DFT results

## HfZr2Nb2N5 in I4mm, tetragonal, using the HfTa2Nb2N5 cell parameters
SCAN results
D(E) averaged from about 0.2 eV below to about 0.2 eV above E_F: 0.310 states/eV per atom

## LaGaAs in I-4m2, -3% biaxial strain in the (100) plane, other dimensions held
DFT-PBEsol results
D(E) averaged from about 0.2 eV below to about 0.2 eV above E_F: 0.292 states/eV per atom
direction-averaged in-plane stress σ_ip (positive for tension): -5.960 GPa

## Heusler Ni2MnSn in Fm-3m, +0.8% biaxial strain in the (111) plane
rSCAN results
D(E) averaged from about 0.2 eV below to about 0.2 eV above E_F: 0.508 states/eV per atom
Fermi velocity averaged over the Fermi surface: 5.667 10⁵ m/s
near-E_F spin polarization: -22.72 %
highest spin moment of any atom: 3.847 μ_B

## TbCoAgB2 in I-4m2
DFT-r2SCAN results
D(E) averaged from about 0.2 eV below to about 0.2 eV above E_F: 0.631 states/eV per atom
near-E_F spin polarization: -32.42 %
highest spin moment of any atom: 5.965 μ_B

## PtTe2 in P-3m1, -1.5% biaxial strain in the (10-10) plane
DFT-PBEsol results
D(E) averaged from about 0.2 eV below to about 0.2 eV above E_F: 0.394 states/eV per atom
Fermi velocity averaged over the Fermi surface: 5.707 10⁵ m/s
energy difference ΔE with respect to the unstrained lattice: 4.040 meV per atom
direction-averaged in-plane stress σ_ip (positive for tension): -1.809 GPa

## Ti2SiGe in C2/m, +3.6% shear strain between [001] and [010]
AM05 results
D(E) averaged from about 0.2 eV below to about 0.2 eV above E_F: 0.571 states/eV per atom
Fermi velocity averaged over the Fermi surface: 3.726 10⁵ m/s
energy difference ΔE with respect to the unstrained lattice: 2.940 meV per atom
τ: 1.867 GPa

## SrZrPt2Bi2 in R3m, rhombohedral, +2.25% isotropic strain within the (0001) plane
DFT (LDA) results
remark: doubtful
D(E) averaged from about 0.2 eV below to about 0.2 eV above E_F: 0.103 states/eV per atom

## Mn2PBr in R-3m, rhombohedral
DFT-PBE results
remark: not the ground state
D(E) averaged from about 0.2 eV below to about 0.2 eV above E_F: 0.615 states/eV per atom
Fermi velocity averaged over the Fermi surface: 2.610 10⁵ m/s
near-E_F spin polarization: -20.16 %
highest spin moment of any atom: 2.737 μ_B